r2SCAN+rVV10 run on polar orthorhombic (Pca21) Hf0.5Zr0.5O2 with Al on 6.25% of the cation sites and compensating vacancies on 1.56% of the O sites, coherently strained (111) film, 0% biaxial, disorder represented by one Hf15Zr15Al2O63 quasirandom cell, single ferroelectric domain, 1-axis long, 3-axis parallel to the fluorite-referenced polarization (remark: not checked against measurements) finished: e33 = -1.45 C/m², e31 = -1.76 C/m², e32 = -1.70 C/m², e15 = -0.29 C/m², e24 = 0.92 C/m²